Computed values

crystal, system, functional, remark, result
NdTe(100) grown on BaGeF6(10-10), -, r²SCAN+rVV10, -, shortest interfacial contact distance 2.63 Å; interface dipole Δ 0.35 eV
As in place of Ge or Si at the interface of Ge on Si0.25Ge0.75(001), 0.79×10¹⁴ per cm², r²SCAN, the alloy is an ordered stand-in, E_seg (relative to bulk Si0.25Ge0.75) 0.00 eV; E(impurity at interface) − E(impurity in bulk Ge) -0.01 eV
a-Mg0.8Ba0.2O gate dielectric on WS2 monolayer, -, r²SCAN, a learned potential made the glass; this method failed its lab check, insulator mass density ρ 3.654 g/cm³; insulator ε∞ 3.071
SrHfO3/Sr0.5Pb0.5SnO3 on SrHfO3(001), -, a dielectric-dependent hybrid + spin-orbit coupling, -, barrier height for holes going from SrHfO3 to Sr0.5Pb0.5SnO3 -0.866 eV; theoretical band gap Eg of SrHfO3 6.437 eV; theoretical band gap Eg of Sr0.5Pb0.5SnO3 3.229 eV
LiNbO3(11-20)/Ba2HfS4(101) heterojunction, -, r²SCAN+rVV10 with HSE06 band edges, -, barrier height for holes going from LiNbO3 to Ba2HfS4 -2.38 eV; barrier height for electrons going from Ba2HfS4 to LiNbO3 1.03 eV
P213 RuGe(110) on Ia-3 Sc2O3(110), -, r²SCAN+rVV10 with HSE06 band edges, -, barrier height for holes going from RuGe to Sc2O3 3.69 eV; barrier height for electrons going from Sc2O3 to RuGe -1.45 eV
B_Ge or B_Si at the Ge/Si(111) interface, 1.95×10¹⁴ per cm², r²SCAN, -, E(impurity at interface) − E(impurity in bulk Si) -0.48 eV; E(impurity at interface) − E(impurity in bulk Ge) 0.11 eV; E(impurity in Ge) − E(impurity in Si) -0.59 eV
MoSi2 on α-Ga2O3(0001), -, r²SCAN with HSE06 band edges, this method failed its lab check, n-type Schottky barrier 0.28 eV; p-type Schottky barrier 4.35 eV
YbPd(111) grown on Ge2Sb2Te5(0001), -, r²SCAN+rVV10, -, shortest interfacial contact distance 2.64 Å; interface dipole Δ -1.75 eV
I4/m Nb5Se4(110) on P212121 Ag2SiO3(001), -, r²SCAN+rVV10, -, shortest interfacial contact distance 1.96 Å; interface dipole Δ -0.52 eV
HgCdTe2(001) [zincblende (100)]/AgI(100) heterojunction, -, r²SCAN+rVV10 with HSE06 band edges, not checked against measurements, barrier height for holes going from HgCdTe2 to AgI 0.30 eV; barrier height for electrons going from AgI to HgCdTe2 -1.55 eV
Cs2HgO2(101) grown on SnS(100), -, r²SCAN+rVV10, -, interface separation energy 0.37 J/m²; shortest interfacial contact distance 2.14 Å; interface dipole Δ -2.34 eV